r2SCAN+D3(BJ)-ATM run on AuV₈ [I4/mmm], (101) surface, 11.6 Å film finished: specific surface energy = 2.98 J m-2
HSE06 run on Pt3S4Te2 [C2/m], (110) surface, 11.3 Å film (remark: doubtful: it includes the strain energy of another functional's geometry) finished: specific surface energy = 1.11 J m-2
HSE06 run on TlCsF₂ [C2/m], (010) surface, 8.3 Å film finished: specific surface energy = 0.10 J m-2
MACE-MPA-0 (machine-learned potential) run on SnPbSSe [R3m], (112̄0) surface, 6.3 Å film (remark: doubtful: the cells may differ in a second way, such as a distortion that only some of them made, so their differences needn't come from the stated change) finished: specific surface energy = 0.35 J m-2
SCAN+rVV10 run on NbLaO₄ [Cmc2₁], (010) surface, 14.6 Å film (remark: doubtful: it includes the strain energy of another functional's geometry) finished: specific surface energy = 0.92 J m-2
PBEsol run on CuRh [I4₁/amd], (110) surface, 11.7 Å film finished: specific surface energy = 2.33 J m-2
rMS-RPBEl run on Ta₂Ti₂C₃ [C2/m], (001) surface, 5.2 Å film (remark: doubtful: it includes the strain energy of another functional's geometry) finished: specific surface energy = 2.30 J m-2
r²SCAN run on Sc₃Se₂S [Immm], (100) surface, 5.6 Å film finished: specific surface energy = 0.96 J m-2